When the (110) surface of Co3Fe2Ni (Pmm2) (6.0 Å film) is calculated with PET-OMat-S (machine-learned potential), the γ_surf is 2.10 J m⁻².